Computed values

YFe3Si2 (P63/mmc) / r2SCAN / CIELAB lightness L*: 77 / CIELAB a*: 2 / CIELAB b* (+ yellow, − blue): 6 / C* (CIELAB color): 7
Zr4Rh5Ir (C2/m) / r2SCAN / CIELAB lightness L*: 77 / CIELAB a*: 2 / CIELAB b* (+ yellow, − blue): 2 / C* (CIELAB color): 3